Computed values

1. tetragonal MoTiCrO6 (100) (P42nm), top layer 3 O, then CrTiMo: r2SCAN+U surface energy 1.29 J/m2
2. cubic Zn2Ge3O8 (210) (P4332), top layer O (out of 4 O), then O, a half-occupied layer of Zn, Ge2O3, 3 O (out of 4 O) and 2 Zn: DFT-r2SCAN surface energy 1.24 J/m2
3. monoclinic CrScLa2S6 (010) (P21/c), top layer S, then S and La: DFT-r2SCAN surface energy 0.76 J/m2
4. wurtz-stannite FeCu2SiS4 (010), top layer Cu2S2, then SiS: DFT-r2SCAN surface energy 0.28 J/m2
5. Ca2Pt2Ge (C2/c), (110) surface, ending in Ca over Pt: DFT-r2SCAN surface energy 1.00 J/m2
6. monoclinic ZrAsO4F (001) (C2/m), top layer O, then As: DFT-r2SCAN surface energy 0.81 J/m2
7. monoclinic VBa2Se4 (001) (P21/m), top layer Ba, then Se: r2SCAN+rVV10 surface energy 0.49 J/m2
8. DyAgSe2 (P212121), (010) surface, ending in Se over Se and DyAg: DFT-r2SCAN surface energy 0.55 J/m2
9. Fe2NiGa (F-43m), (100) surface, ending in half a plane of FeGa over FeNi: DFT-r2SCAN surface energy 2.34 J/m2
10. hexagonal AgSrAs (10-11) (P63/mmc), top layer a half-occupied layer of Sr, then Ag: DFT-r2SCAN surface energy 0.81 J/m2
11. Pd2Sn (Pnma), (001) surface, ending in Pd over Sn: DFT-r2SCAN surface energy 1.26 J/m2
12. Pr2TiO5 (Pnma), (001) surface, ending in O over Pr: DFT-r2SCAN surface energy 1.35 J/m2
13. germanium-III (001), top layer a half-occupied layer of Ge, then Ge, Ge, Ge and Ge: DFT-r2SCAN surface energy 1.01 J/m2 [lab value: Ge (Fd-3m): surface energy 1.06 J/m² ({111} implied)]
14. tetragonal FeNi4S4 (101) (I-42m), top layer a half-occupied layer of Ni, then S, Ni, S and NiFe: DFT-r2SCAN surface energy 0.64 J/m2
15. Li5In4 (P-3m1), (10-11) surface, ending in Li over In, Li and In: DFT-r2SCAN surface energy 0.75 J/m2
16. orthorhombic Bi2BaO5 (010) (Cmcm), top layer 3 O, then 2 Bi: DFT-r2SCAN surface energy 0.57 J/m2